Simulation summary

With PBEsol, we obtain for GaB5Sb3As3 in Cm (remark: doubtful: it includes the strain energy of another functional's geometry) a mixing energy relative to GaB5As6 and GaB5Sb6 in the Cm structure of 61.47 meV atom⁻¹.